wurtzite AlN, O_{N}, charge -1; r2SCAN meta-GGA (remark: such values missed their lab check); initial-state N 1s core-level binding energy shift relative to the pristine crystal, averaged over 2 atoms at 2.6 Å from the defect center (lower value of 2 inequivalent site types at that distance): -0.73 eV; initial-state N 1s core-level shift (CLS, binding-energy scale) from pristine bulk for one atom in the shell 2.6 Å from the defect center, higher in value of the shell's 2 site classes: -0.63 eV; initial-state chemical shift of the nitrogen 1s binding energy for one atom 2.7 Å from the centre of the defect, referenced to the perfect lattice: -0.63 eV; initial-state N 1s core-level binding energy shift relative to the pristine crystal, averaged over 2 atoms at 3.2 Å from the defect center (lower value of 2 inequivalent site types at that distance): -0.33 eV; initial-state N 1s core-level shift (CLS, binding-energy scale) from pristine bulk for one atom in the shell 3.2 Å from the defect center, higher in value of the shell's 2 site classes: -0.20 eV; initial-state chemical shift of the nitrogen 1s binding energy for one atom 3.4 Å from the centre of the defect, referenced to the perfect lattice: -0.52 eV
β-Si3N4, Va_{Si}-Va_{N} associate, charge -1, on the N site with 3 Si at 1.73 Å and the N site with 3 Si at 1.73 to 1.74 Å; r2SCAN meta-GGA (remark: such values missed their lab check); initial-state N 1s ΔBE referenced to the defect-free host (1 atom, distance to defect center 3.3 Å, algebraic minimum over 2 nonequivalent sites at that distance): -0.52 eV; initial-state N 1s core-level shift (CLS, binding-energy scale) from pristine bulk for one atom in the shell 3.3 Å from the defect center, higher in value of the shell's 2 site classes: 0.97 eV; initial-state chemical shift of the nitrogen 1s binding energy for one atom 3.4 Å from the centre of the defect, referenced to the perfect lattice: -0.61 eV; initial-state chemical shift of the nitrogen 1s binding energy for one atom 3.6 Å from the centre of the defect, referenced to the perfect lattice: -0.56 eV; initial-state chemical shift of the nitrogen 1s binding energy for one atom 3.9 Å from the centre of the defect, referenced to the perfect lattice: -0.25 eV; initial-state N 1s ΔBE referenced to the defect-free host (1 atom, distance to defect center 4.0 Å, algebraic minimum over 2 nonequivalent sites at that distance): -0.70 eV